Simulation summary

compound & symmetry & case & method & remark & result \\
\hline
orthorhombic LaNiGe$_2$ (lanthanum nickel germanide) & Cmcm, #63 & (0 0 1) surface plane, d$_{slab}$ = 4.2 Å & PBEsol+DMFT & - & largest local d moment surviving at long times in the paramagnet 0.090 μ_B; maximum short-time (τ = 0) d-shell moment 1.007 μ_B; m*/m$_{band}$ 1.122 \\
TaIr7 & Fm-3m & neutral Ta-on-Ir antisite (next to 10 Ir and 2 Ta), 32-atom cell & OFR2 & - & density of states within about 0.4 eV of the Fermi energy 0.754 states/eV per atom \\
WS3 & P4/nmm & - & DFT-PBEsol & - & elastic modulus C$_{11}$ 99.55 GPa; elastic modulus C$_{12}$ 53.12 GPa; elastic modulus C$_{13}$ 6.88 GPa; elastic modulus C$_{33}$ 10.38 GPa; elastic modulus C$_{44}$ -0.60 GPa \\
orthorhombic HfCo$_6$Zn$_5$ intermetallic & Cmmm, #65 & - & DFT-PBEsol & - & density of states within about 0.4 eV of the Fermi energy 1.197 states/eV per atom; G$_H$ 79.23 GPa; E$_{Hill}$ 208.2 GPa; ν$_H$ 0.314; longitudinal wave speed c$_L$ in a polycrystal 5.393 km/s; polycrystalline shear wave velocity 2.810 km/s \\
trigonal BaBePH & P3m1, #156 & - & DFT-PBEsol & - & average volume per atom 17 Å³/atom \\
hexagonal NiO$_2$ (nickel oxide) & P6$_3$mc, #186 & ultrathin sheet, 1 layer thick & DFT (LDA) & - & conduction band minimum below the vacuum level 7.1 eV \\
cubic ScCoCuIn intermetallic & F$\bar{4}$3m, #216 & neutral vacancy on the indium sublattice, 32 atoms per supercell, pure elements as reference & BEEF-vdW & doubtful: it includes the strain energy of another functional's geometry & defect formation energy 2.3 eV \\
rhombohedral FeGa intermetallic & R$\bar{3}$m, #166 & gallium-site indium (site 1 of 3), 1/13 substitution & DFT-PBEsol & - & density of states within about 0.4 eV of the Fermi energy 0.751 states/eV per atom; spin polarisation near the Fermi level -37.23 %; net spin magnetisation per cell 24.03 μ_B; largest atomic spin magnetic moment 2.147 μ_B \\
cubic NbFe$_4$Pd intermetallic & F$\bar{4}$3m, #216 & neutral vacancy on the iron sublattice, 24 atoms per supercell, pure elements as reference & r2SCAN+rVV10 & - & defect formation energy 1.7 eV \\
monoclinic HfTiN$_2$ (hafnium titanium nitride) & C2/m, #12 & - & optB86b-vdW & doubtful: it includes the strain energy of another functional's geometry & formation enthalpy -1.9 eV per atom \\
monoclinic LiScI$_4$ (lithium scandium iodide) & C2/m, #12 & - & rVV10 & doubtful & m$_h$* (harmonic average over directions) 0.684 m₀ \\
monoclinic Sn$_5$Ge$_6$C & Cm, #8 & neutral tin antisite on the germanium site (site 5 of 6), 36 atoms per supercell, pure elements as reference & optB88-vdW & doubtful: it includes the strain energy of another functional's geometry & defect formation energy 0.4 eV \\